DFT results

We ran ωB97X-D3(BJ) on the homogeneous gas reaction in which IrCl₃ oxidatively adds SiH₄ to afford IrH(SiH₃)Cl₃ (remark: a ground state's spin is unsure; a species has a lower, rearranged form) and found that its Si–H distance in the product (broken bond) is 2.15 Å, its BO_Mayer(Si–H) of the broken bond in the product is 0.12, its r_Ir–Si (new bond, product geometry) is 2.40 Å, its Mayer bond index for the Ir-Si bond formed in the product is 0.77, its r_Ir–H (new bond, product geometry) is 1.53 Å and its Mayer bond index for the Ir-H bond formed in the product is 0.81.

We ran r2SCAN on r2SCAN+rVV10 geometries on the reaction Si-O + HF → Si-F + H-O of one molecule with one Si-O bond in amorphous Zn2SiO4 (at the bond with the lowest transition state found) (remark: barely checked against measurements; a learned potential made the glass; probably about 0.2 eV too low, to judge by coupled cluster on molecules; the search is unsure in glasses with a metal; the molecule may have easier ways to react; a higher saddle may lie on the way; the molecule is no longer intact at the start) and found that its E_act with respect to the molecule's most favorable state next to the bond is 0.64 eV.

We ran r2SCAN ΔSCF on r2SCAN+rVV10 geometries on a Cl atom (in ClH2Si; bonded to Si, and to Zr of the surface) of reacted SiH2Cl2 (split into ClH2Si (on O and Zr) and Cl (on Zr)) on bare monoclinic ZrO2(-111) (coverage 0.75 per nm²) (remark: not checked against measurements; other products may be lower) and found that its Cl 2p3/2 binding energy shift relative to Cl bonded to Si in gas-phase SiH₂Cl₂ is -1.28 eV, its ΔBE_initial(Cl 2p3/2) vs. Cl bonded to Si in SiH₂Cl₂(g) is 0.16 eV and its screening term in ΔE_B(Cl 2p3/2) relative to Si-bound Cl in SiH₂Cl₂(g) is -1.44 eV.

When the reaction [I]* + Hf(NMe2)4 → NMe2* + [I]Hf(NMe2)3 (Hf(NMe2)4 = tetrakis(dimethylamido)hafnium) at a full inhibitor layer of iodoethane (bound by EtI → C2H4* + I* + ½ H2; 2.7 per nm²), less one molecule per cell, on bare (110) face of tungsten (supercell area of 1.48 nm²) is calculated with r2SCAN+rVV10 (remark: not checked against measurements; from a constrained structure, not a true saddle; the reference layer relaxed to a lower form), the transition-state energy referenced to the reactants at infinite separation is -0.20 eV and the barrier height measured from the adsorbed state is 0.86 eV.

We ran r2SCAN+rVV10 on Ag3/Cu(111) (most stable 3D or vertical isomer) and found that its shortest Ag-Ag distance in the cluster is 2.66 Å, its shortest adsorbate–Cu(surface) distance is 2.58 Å, its Q_Bader of the cluster is 0.01 e, its cluster net spin magnetic moment from Hirshfeld analysis is 0.0 μ_B and its cluster adhesion energy referenced to the unrelaxed gas-phase cluster in its supported shape (positive means bound) is 4.56 eV.

We ran PBE0-D3(BJ) on the gas-phase reaction BiH2(NEt2) → BiH + HNEt2 (remark: not checked against measurements; the products need a change of spin) and found that its ΔH‡_298K for a single step is 122.8 kJ/mol and its single-step entropy of activation, ΔS‡, at 298 K and 1 bar is -1 J/(mol K).

We ran rev-vdW-DF2 on the elementary step NH₂N* + * → NH₂* + N* on Ir(111) (remark: not checked against measurements) and found that its reaction energy relative to isolated adsorbed species, without coadsorbate interactions is -1.06 eV.

When the reaction O-H* + MoCl5 → O-MoCl4* + HCl at a full inhibitor layer of (dimethylamino)trimethylsilane (bound by SiMe3(NMe2) + H* → SiC3H9* + C2H7N; 2.5 per nm²), less one molecule per cell, on amorphous HfO₂ surface bearing 6.7 OH groups per nm² (supercell area of 1.19 nm²) is calculated with r2SCAN+rVV10 (remark: not checked against measurements; from a constrained structure, not a true saddle; one patch of a glass that a learned potential made; the true top may be higher), the transition-state energy referenced to the reactants at infinite separation is -0.28 eV, the barrier height measured from the adsorbed state is 1.96 eV and the transition-state energy difference between the inhibited and uninhibited surfaces (inhibited − uninhibited, each at its best site) is 1.66 eV.

When Pca2₁ Hf₀.₅Zr₀.₅O₂ with 6.25% Mg on cation sites, compensated by vacancies on 3.12% of O sites ((111) film, +2% biaxial strain, one Hf₁₅Zr₁₅Mg₂O₆₂ SQS) is calculated with GGA-PBEsol (remark: not checked against measurements), the one third of the trace of the static dielectric tensor at fixed strain is 27.5, the film k value (static, out-of-plane, fixed strain) is 27.2, the mean high-frequency relative permittivity is 5.16, the ε_11^S (static, a = long axis) is 23.0, the static dielectric constant along b at fixed strain is 29.0 and the ε_33^S (static, polar axis c) is 30.6.

We ran r2SCAN+rVV10//rev-vdW-DF2 on C₆H₆ adsorbed on CO-precovered Rh(111) with 7.9 CO per nm² (A = 1.01 nm²) (remark: the same calculation in rev-vdW-DF2 missed its lab check on clean surfaces; the slab's lower magnetic state isn't used) and found that its adsorption energy E_ads (negative = bound) is -2.38 eV.

When missing oxygen atom in amorphous In-Ga-Zn oxide with In, Ga and Zn in the atomic ratio 2:3:1 (sample mean) is calculated with DD-PBE0 + transition-state theory with r2SCAN prefactors (remark: a learned potential made the glass; not checked against measurements), the defect diffusivity at 100 °C in charge state +2, as log10(D in cm²/s) is -22.0, the defect diffusivity at 200 °C in charge state +2, as log10(D in cm²/s) is -17.7, the defect diffusivity at 300 °C in charge state +2, as log10(D in cm²/s) is -14.8 and the defect diffusivity at 400 °C in charge state +2, as log10(D in cm²/s) is -12.9.

We ran r2SCAN-D4//ωB97X-D3(BJ) on the gas-phase electron-impact dissociative ionization e + MoCl(CO)₂ → Mo(CO)₂⁺ + Cl + 2e (remark: not checked against measurements; a ground state's spin is unsure) and found that its thermochemical threshold E_th(0 K) is 11.64 eV.

When the breaking of the Ti-O bond by aqueous F⁻ in titanium silicate modeled as the cluster Ti(OH)₃-OSi(OH)₃ (3 additional explicit water molecules, 1 M etchant, pathway in which the metal first binds the incoming group) is calculated with r2SCAN-D4/SMD//B3LYP-D4 (remark: this method missed its lab check; includes the metal's uptake of water; the metal may hold too few waters; forms with a further bridge, which can be much lower, were left out), the reactant-complex free energy at 25 °C, referenced to the free reactants is -16.0 kJ/mol, the Gibbs free energy of the first transition state (Ti-F bond formation) relative to the separated reactants at 25 °C is -0.8 kJ/mol, the relative free energy ΔG of IM1 at 25 °C (bond still intact, new ligand other than water at the metal centre, separated reactants taken as zero) is -36.1 kJ/mol, the relative Gibbs energy of TS2 (2 H transfers, 25 °C, separated reactants = 0) is 2.2 kJ/mol, the free energy of intermediate 2, with the bond unbroken and a new non-aqua ligand on the metal centre, relative to the isolated reactants at 25 °C is -8.7 kJ/mol and the TS3 free energy vs. free reactants (Ti-O bond rupture, 25 °C) is -1.3 kJ/mol.

We ran non-spin-polarized r2SCAN+rVV10//rev-vdW-DF2 on the reaction TiI4* + Si* → TiI3* + SiI* on TiSi(210) (remark: the same calculation in rev-vdW-DF2 missed its lab check; these minima needn't be the lowest) and found that its intrinsic forward barrier from the minimum immediately before the transition state is 0.124 eV and its reverse reaction barrier, E_b,rev, from the minimum reached by downhill relaxation from the TS to the product side is 0.491 eV.

When a Cl atom (in Cl4Nb; bonded to Nb; one of 2 alike) of reacted NbCl5 (split into Cl4Nb (on Al and O) and Cl (on Al)) on bare, unpassivated (0001) surface of the α polymorph of Al₂O₃ (adsorption density 0.73 nm⁻²) is calculated with r2SCAN ΔSCF on r2SCAN+rVV10 geometries (remark: not checked against measurements; other products may be lower), the Cl 2p3/2 core-electron binding energy (CEBE) shift referenced to the mean CEBE of the inequivalent Cl atoms attached to Nb in an isolated NbCl₅ molecule is -2.25 eV, the initial-state part of the Cl 2p3/2 shift (relative to Cl bonded to Nb in gaseous NbCl5, the mean over its unlike such atoms) is -1.21 eV and the final-state (screening) part of the Cl 2p3/2 shift (relative to Cl bonded to Nb in gaseous NbCl5, the mean over its unlike such atoms) is -1.04 eV.

When the reaction OH* + EtSH → SEt* + H2O (surface group's replacement) on amorphous SiO₂ with 4.1 OH groups per square nanometer (surface supercell of 1.45 nm²) is calculated with transition-state theory on rev-vdW-DF2//r2SCAN+rVV10 (remark: not checked against measurements; one patch of a glass that a learned potential made), the log10 of the number of barrier crossings per second per free site from the gas at 1 Torr, 100 °C is -13.5, the log10 of the number of barrier crossings per second per free site from the gas at 1 Torr, 200 °C is -10.6, the log10 of the number of barrier crossings per second per free site from the gas at 1 Torr, 300 °C is -8.7, the log10 of the number of barrier crossings per second per free site from the gas at 1 Torr, 400 °C is -7.3, the log10 of the surface reaction rate constant in s⁻¹, starting from the adsorbed state, at 100 °C is -11.2 and the log10 of the surface reaction rate constant in s⁻¹, starting from the adsorbed state, at 200 °C is -6.4.